monoclinic HfO2 [P21/c], N on O's site next to Sc on Hf's site, charge +1, spin 1/2, on the O site with 3 Hf at a mean 2.08 Å, about C1 symmetry, nucleus: Hf with 6 O at 2.05 to 2.24 Å and 1 N at 2.22 Å, 2.22 Å from the atom with the most spin by DD-PBE0 on HSE06 geometries (remark: the isotropic part lacks core polarization) => isotropic ¹⁷⁷Hf hyperfine coupling a -18.4 MHz, axial ¹⁷⁷Hf hyperfine coupling b (A∥ = a + 2b) -0.93 MHz